Formula, Symmetry, System, Method, Lattice constant a [Å], c lattice constant [Å], Average distance from the dopant site to its 6 nearest neighbors [Å], ΔV/V (per-atom volumes) [%]
HfZr2CN2, P3m1, "phosphorus atom occupying a nitrogen lattice site (PN) (next to 3 Hf and 3 Zr), site fraction 1/8", r²SCAN, 3.303, 8.088, 2.461, 4.257